We ran PBEsol on HSE06 geometries on a defect pair of a single vacancy and substitutional Te (V_Si–Te_Si) in Si (charge -1, spin 1/2, about Cs symmetry) and found that its total silicon spin population is 0.98 electrons and its total tellurium spin population is 0.02 electrons.